Simulation summary

## bare (100)-oriented Ge surface reconstructed into a p(2×2) pattern of tilted dimers, BCl3 adsorbed, 1.28 nm² supercell
r2SCAN+rVV10 results
remark: the adsorbed molecule has a nearly broken bond
shortest adsorbate–surface B–Ge distance (B of the adsorbate, Ge of the surface): 2.10 Å
shortest adsorbate–surface Cl–Ge distance (Cl of the adsorbate, Ge of the surface): 2.41 Å
maximum relative elongation of the molecule's B–Cl bonds on adsorption: 25 %